[r2SCAN+rVV10] Sr2GaN in Pnma, #62: atomic volume = 24.1 Å^3/atom
[r²SCAN] Mn2Ni4GaAl in P4/mmm, #123: atomic volume = 12.0 Å^3/atom
[r2SCAN+rVV10] HgBiAs in R3m, #160: atomic volume = 29.4 Å^3/atom
[r²SCAN] MnRh6Pd in P4/mmm, #123: atomic volume = 13.8 Å^3/atom